Computed values

r²SCAN run on Mg₂CdZnO₄ (Pm, monoclinic), neutral vacant oxygen site (site 6 of 8), 64-atom cell, chemical potentials of the pure elements finished: E_form = 4.7 eV